First-principles data

Compound, Space group, Case, Method, Result
KCdGeAs2, P-1, "(010) surface, ending in Cd over 2 As", r2SCAN+rVV10, surface energy 0.4 J/m2
rhombohedral indium chromium fluoride (In3CrF6), No. 148, "(01-12) surface, In termination above F, from the bulk band edges", r2SCAN+U, ionization potential (IP) 4.8 eV